Simulation summary

| Crystal | Space group | System | Theory | Remark | Result |
|---|---|---|---|---|---|
| monoclinic zirconium dioxide | P21/c | yttrium–hydrogen defect pair (Y_{Zr}–H_{i}), charge state 0, C1 symmetry | r²SCAN | - | d(H–O) at the defect 0.975 angstrom; d(H···O) from the defect H to the closest acceptor it faces 1.943 angstrom; total spin magnetic moment 0 μ_B |
| bixbyite indium(III) oxide | Ia-3 | gallium–hydrogen defect pair (Ga_{In}–H_{i}), charge state +1, C1 symmetry | HSE06 at r2SCAN's lattice | - | d(H–O) at the defect 0.979 angstrom; d(H···O) from the defect H to the closest acceptor it faces 1.768 angstrom |
| hafnon (hafnium orthosilicate) | - | aluminum–hydrogen defect pair (Al_{Si}–H_{i}), charge state 0, C1 symmetry | r²SCAN | - | d(H–O) at the defect 0.985 angstrom; d(H···O) from the defect H to the closest acceptor it faces 1.961 angstrom; total spin magnetic moment 0 μ_B |
| monoclinic gallium(III) oxide | - | sulfur–hydrogen defect pair (S_{O}–H_{i}), defect charge +1, O site with CN = 3, C1 point symmetry | PBEsol at r2SCAN's lattice | the structure may be metastable in r2SCAN | d(H–O) at the defect 0.997 angstrom; d(H···O) from the defect H to the closest acceptor it faces 2.436 angstrom |